| crystal | system | functional | remark | TS energy relative to separated reactants [eV] | surface reaction barrier starting from the adsorbed state [eV] | shift of the transition-state energy by the inhibitor, inhibited less uninhibited surface, each at its best site [eV] |
|---|---|---|---|---|---|---|
| amorphous HfO2 with 6.7 OH per nm² | reaction O-H* + Y(MeCp)3 → O-Y(MeCp)2* + MeCpH (Y(MeCp)3 = tris(methylcyclopentadienyl)yttrium) at a full inhibitor layer of aniline (bound by aniline + OH* → C6H6N* + H2O; 4.2 per nm²), less one molecule per cell,, 1.19 nm² cell | optB88-vdW//r²SCAN+rVV10 | not checked against measurements; a surface atom is drawn up, over an unknown barrier; an unconfirmed saddle; one patch of a glass that a learned potential made | 1.03 | 2.26 | 2.17 |